Simulation summary

| Compound | Method | E_form vs. the atom in crystalline Si [eV] |
|---|---|---|
| Si hopping along Si⁰-Si²⁺-O at a rough Si(001)/SiO2 interface (entry 30: Si-Si 2.35 Å, Si-O-Si 144°) | HSE06 (CP2K, on a learned potential's structure, auxiliary basis: admm-tz2p) | 5.04 |